Calculated properties

Compound	Space group	Case	Functional	Remark	E(α = 1 μm⁻¹) [eV]
Ta2V4O9	P321	-	r2SCAN+U with independent particles and r2SCAN+U's gap, where absorption reaches 1 per μm	by direct transitions alone, 0.05 eV above the indirect gap	1.46
Fe5O6	P21	gap: HSE06, wavelength: 589, thickness: 30	r2SCAN+U with independent particles and HSE06's gap, where absorption reaches 1 per μm	-	1.84